Simulation summary

Al-doped, O-deficient anatase TiO₂ (2 Al_Ti + 1 V_O in 8 f.u.), lowest arrangement found, (001) film at 0% biaxial strain, space group P-1, the ideal anatase cell's axes a ≤ b / r2SCAN+rVV10 (remark: not checked against measurements; the anatase cell is partly reconstructed; from finite fields, so perhaps 2-3% low) / ε∞,aa 5.05 / relative permittivity at optical frequencies for E ∥ b 5.07 / high-frequency dielectric constant along c 5.12
rutile TiO₂ supercell (8 formula units) containing 1 oxygen vacancy and 2 Al substituting for Ti, (110) layer lattice-matched by strain to RuO₂, lowest in energy of the arrangements tried, Cm space group, parent rutile cell axes with a ≤ b / DFT-PBEsol (remark: the same calculation in PBEsol on the r2SCAN+rVV10 structure missed its lab check) / ε∞,aa 5.62 / relative permittivity at optical frequencies for E ∥ b 5.62 / high-frequency dielectric constant along c 6.30
rutile TiO₂ supercell (12 formula units) containing 1 oxygen vacancy and 1 Mg substituting for Ti, most favorable arrangement found, cell and ions relaxed, space group Pm, axes referred to ideal rutile, a ≤ b / DFT-PBEsol (remark: the same calculation in PBEsol on the r2SCAN+rVV10 structure missed its lab check) / ε∞,aa 6.40 / relative permittivity at optical frequencies for E ∥ b 6.40 / high-frequency dielectric constant along c 7.46
Sr₂TiO₄ (Ruddlesden-Popper), (001) film at -3% biaxial strain, space group Cmce, the ideal Ruddlesden-Popper cell's axes a ≤ b / PBEsol on r2SCAN+rVV10 geometries (remark: this method missed its lab check) / ε∞,aa 5.23 / relative permittivity at optical frequencies for E ∥ b 5.23 / high-frequency dielectric constant along c 4.76
perovskite CaTiO3 with 1 Ta for Ti and 1 N for O in 8 formula units, lowest arrangement found, stress-free, space group P1, pseudocubic axes a ≤ b ≤ c / DFT (LDA) (remark: the same calculation in PBEsol on the r2SCAN+rVV10 structure missed its lab check) / ε∞,aa 6.24 / relative permittivity at optical frequencies for E ∥ b 6.28 / high-frequency dielectric constant along c 6.76
rutile TiO₂ supercell (16 formula units) containing 1 oxygen vacancy and 1 Ba substituting for Ti, lowest-energy configuration found, relaxed to zero stress, space group P1, parent rutile axes with a ≤ b / PBEsol on r2SCAN+rVV10 geometries (remark: this method missed its lab check; the rutile cell is partly reconstructed; the rutile cell can't hold a distortion that may lower it) / ε∞,aa 6.29 / relative permittivity at optical frequencies for E ∥ b 6.42 / high-frequency dielectric constant along c 7.22
r-TiO₂ (rutile phase), (110) film clamped to the lattice of MoO2, space group Imma, the ideal rutile cell's axes a ≤ b / PBEsol on r2SCAN+rVV10 geometries (remark: this method missed its lab check) / ε∞,aa 6.38 / relative permittivity at optical frequencies for E ∥ b 6.38 / high-frequency dielectric constant along c 8.18
anatase-type TiO₂ with Ce occupying 1 of the Ti sites in 8 formula units, stress-free, space group Cmm2, the ideal anatase cell's axes a ≤ b / DFT (LDA) (remark: the same calculation in PBEsol on the r2SCAN+rVV10 structure missed its lab check; functionals give different space groups) / ε∞,aa 6.84 / relative permittivity at optical frequencies for E ∥ b 6.56 / high-frequency dielectric constant along c 6.12
perovskite SrHfO₃ supercell of 8 formula units with 1 Hf vacancy and 2 O vacancies, lowest-energy configuration found, zero stress, space group P1, pseudocubic axes with a ≤ b ≤ c / DFT-PBEsol (remark: the same calculation in PBEsol on the r2SCAN+rVV10 structure missed its lab check) / ε∞,aa 4.17 / relative permittivity at optical frequencies for E ∥ b 4.15 / high-frequency dielectric constant along c 4.16
rutile-structured TiO₂ with Al-for-Ti and F-for-O substitutions (1 and 1, respectively, per 8-f.u. supercell), (110) film, +2% biaxial misfit strain, most stable of the configurations tested, P1 phase, ideal rutile frame with a ≤ b / PBEsol on r2SCAN+rVV10 geometries (remark: this method missed its lab check) / ε∞,aa 6.22 / relative permittivity at optical frequencies for E ∥ b 6.22 / high-frequency dielectric constant along c 7.18
BaTiO₃ perovskite with 2 Nb on Ti sites and 1 barium vacancy per 8 f.u., most favorable arrangement found, cell and ions relaxed, space group Cm (No. 8), referred to pseudo-cubic axes a ≤ b ≤ c / DFT (LDA) (remark: the same calculation in PBEsol on the r2SCAN+rVV10 structure missed its lab check) / ε∞,aa 6.19 / relative permittivity at optical frequencies for E ∥ b 6.19 / high-frequency dielectric constant along c 6.08
anatase-type TiO₂ with Hf occupying 1 of the Ti sites in 8 formula units, (101) film at +2% biaxial strain, space group P1, the ideal anatase cell's axes / PBEsol on r2SCAN+rVV10 geometries (remark: this method missed its lab check) / ε∞,aa 6.63 / relative permittivity at optical frequencies for E ∥ b 6.27 / high-frequency dielectric constant along c 5.90
rutile TiO₂ supercell (8 formula units) containing 1 oxygen vacancy and 2 Al substituting for Ti, most energetically favorable configuration examined, (101) film epitaxially constrained to the MoO₂ lattice, symmetry P1, ideal rutile parent-cell axes / DFT-PBEsol (remark: the same calculation in PBEsol on the r2SCAN+rVV10 structure missed its lab check) / ε∞,aa 4.97 / relative permittivity at optical frequencies for E ∥ b 5.17 / high-frequency dielectric constant along c 6.27
Sr₅Ti₄O₁₃ (Ruddlesden-Popper), (001) film at -3% biaxial strain, space group Ccce, the ideal Ruddlesden-Popper cell's axes a ≤ b / DFT (LDA) (remark: the same calculation in PBEsol on the r2SCAN+rVV10 structure missed its lab check) / ε∞,aa 5.96 / relative permittivity at optical frequencies for E ∥ b 5.96 / high-frequency dielectric constant along c 5.60
perovskite compound BaZrO₃, pseudomorphic (110) layer, equibiaxial strain 0%, crystal symmetry C2/m, pseudocubic axis convention a ≤ b / DFT (LDA) (remark: the same calculation in PBEsol on the r2SCAN+rVV10 structure missed its lab check; its symmetry isn't settled) / ε∞,aa 4.91 / relative permittivity at optical frequencies for E ∥ b 4.97 / high-frequency dielectric constant along c 4.91
NaCl-type MgO–BeO superlattice with (110) orientation, 3 and 1 cation planes in turn, stress-free, space group Pm, pseudocubic axes a ≤ b / DFT-PBEsol (remark: the same calculation in PBEsol on the r2SCAN+rVV10 structure missed its lab check) / ε∞,aa 3.16 / relative permittivity at optical frequencies for E ∥ b 3.16 / high-frequency dielectric constant along c 3.17
a (111) superlattice of perovskite SrTiO3 and LaAlO3, 1 and 1 cation planes in turn, stress-free, space group I-4, pseudocubic axes a ≤ b ≤ c / DFT (LDA) (remark: the same calculation in PBEsol on the r2SCAN+rVV10 structure missed its lab check) / ε∞,aa 5.18 / relative permittivity at optical frequencies for E ∥ b 5.18 / high-frequency dielectric constant along c 5.28
perovskite SrTiO₃:La,Na (1 La_Sr + 1 Na_Sr per 4 f.u.), lowest arrangement found, stress-free, space group Amm2, pseudocubic axes a ≤ b ≤ c / DFT (LDA) (remark: the same calculation in PBEsol on the r2SCAN+rVV10 structure missed its lab check) / ε∞,aa 6.44 / relative permittivity at optical frequencies for E ∥ b 6.36 / high-frequency dielectric constant along c 6.31
perovskite compound SrTiO₃, (110) film clamped to the lattice of SrIrO3, space group Cc, pseudocubic axes a ≤ b / DFT-PBEsol (remark: the same calculation in PBEsol on the r2SCAN+rVV10 structure missed its lab check) / ε∞,aa 6.12 / relative permittivity at optical frequencies for E ∥ b 6.11 / high-frequency dielectric constant along c 5.88
Hf-doped rutile TiO₂ (1 Hf replacing Ti in 8 formula units), coherent (110) epilayer on RuO₂ substrate, SG Cm, ideal rutile crystal axes (a ≤ b) / PBEsol on r2SCAN+rVV10 geometries (remark: this method missed its lab check; for one orientation of the dopants; its symmetry isn't settled) / ε∞,aa 7.19 / relative permittivity at optical frequencies for E ∥ b 7.19 / high-frequency dielectric constant along c 8.11
perovskite compound SrTiO₃, (111) film clamped to the lattice of SrMoO3, space group P1, pseudocubic axes a ≤ b ≤ c / DFT (LDA) (remark: the same calculation in PBEsol on the r2SCAN+rVV10 structure missed its lab check; functionals give different space groups) / ε∞,aa 6.18 / relative permittivity at optical frequencies for E ∥ b 6.28 / high-frequency dielectric constant along c 6.23
SrHfO₃ perovskite with 1 Sr on Hf sites and 1 oxygen vacancy per 8 f.u., lowest-energy configuration found, zero stress, space group P1, pseudocubic axes with a ≤ b ≤ c / PBEsol on r2SCAN+rVV10 geometries (remark: this method missed its lab check) / ε∞,aa 4.33 / relative permittivity at optical frequencies for E ∥ b 4.30 / high-frequency dielectric constant along c 4.28
perovskite-type SrTiO₃/SrZrO₃ superlattice with (111) interfaces, 1/1 cation-layer stacking, stress-free, P21/c symmetry, apc ≤ bpc ≤ cpc / DFT (LDA) (remark: the same calculation in PBEsol on the r2SCAN+rVV10 structure missed its lab check) / ε∞,aa 5.36 / relative permittivity at optical frequencies for E ∥ b 5.38 / high-frequency dielectric constant along c 5.38
rutile TiO2 with 4 In for Ti and 4 Sb for Ti in 8 formula units, lowest arrangement found, stress-free, space group P-421m, the ideal rutile cell's axes a ≤ b / PBEsol on r2SCAN+rVV10 geometries (remark: this method missed its lab check) / ε∞,aa 4.66 / relative permittivity at optical frequencies for E ∥ b 4.66 / high-frequency dielectric constant along c 4.91
Ruddlesden-Popper Sr3Ti2O7, (001) film at 0% biaxial strain, space group I4/mmm, the ideal Ruddlesden-Popper cell's axes a ≤ b / PBEsol on r2SCAN+rVV10 geometries (remark: this method missed its lab check) / ε∞,aa 5.54 / relative permittivity at optical frequencies for E ∥ b 5.54 / high-frequency dielectric constant along c 5.26
perovskite CaTiO₃:Al,Ta (1 Al_Ti + 1 Ta_Ti per 8 f.u.), stress-free P1̄ structure, most stable ordering found, pseudocubic frame with a ≤ b ≤ c / DFT (LDA) (remark: the same calculation in PBEsol on the r2SCAN+rVV10 structure missed its lab check) / ε∞,aa 5.79 / relative permittivity at optical frequencies for E ∥ b 5.83 / high-frequency dielectric constant along c 5.82
anatase TiO₂:In,Ta (4 In and 4 Ta at Ti sites, 8-formula-unit cell), most stable configuration found, cell and ions fully relaxed, P2/c symmetry, ideal anatase axes (a ≤ b) / PBEsol on r2SCAN+rVV10 geometries (remark: this method missed its lab check) / ε∞,aa 4.39 / relative permittivity at optical frequencies for E ∥ b 4.39 / high-frequency dielectric constant along c 4.39
perovskite SrTiO₃ with 7 Ti replaced by Sn in a supercell of 8 formula units, one stress-free SQS supercell, P1̄ symmetry, apc ≤ bpc ≤ cpc / PBEsol on r2SCAN+rVV10 geometries (remark: this method missed its lab check) / ε∞,aa 4.54 / relative permittivity at optical frequencies for E ∥ b 4.55 / high-frequency dielectric constant along c 4.55
perovskite compound SrTiO₃, (111) film at +3% biaxial strain, space group Cc, pseudocubic axes a ≤ b ≤ c / r2SCAN+rVV10 (remark: not checked against measurements; from finite fields, so perhaps 2-3% low) / ε∞,aa 5.12 / relative permittivity at optical frequencies for E ∥ b 5.18 / high-frequency dielectric constant along c 5.21
perovskite BaTiO₃ with 4 Ti replaced by Hf in a supercell of 8 formula units, Cc (No. 9), one stress-free SQS cell, pseudocubic setting with a ≤ b ≤ c / DFT (LDA) (remark: the same calculation in PBEsol on the r2SCAN+rVV10 structure missed its lab check) / ε∞,aa 5.33 / relative permittivity at optical frequencies for E ∥ b 5.30 / high-frequency dielectric constant along c 5.30
perovskite-type SrTiO₃/SrHfO₃ superlattice with (111) interfaces, 1/3 cation-layer stacking, stress-free, P21/c symmetry, apc ≤ bpc ≤ cpc / DFT-PBEsol (remark: the same calculation in PBEsol on the r2SCAN+rVV10 structure missed its lab check) / ε∞,aa 4.82 / relative permittivity at optical frequencies for E ∥ b 4.83 / high-frequency dielectric constant along c 4.83
perovskite SrHfO3 with 1 La for Sr and 1 N for O in 8 formula units, lowest arrangement found, stress-free, space group Pm, pseudocubic axes a ≤ b ≤ c / DFT (LDA) (remark: the same calculation in PBEsol on the r2SCAN+rVV10 structure missed its lab check) / ε∞,aa 4.66 / relative permittivity at optical frequencies for E ∥ b 4.66 / high-frequency dielectric constant along c 4.73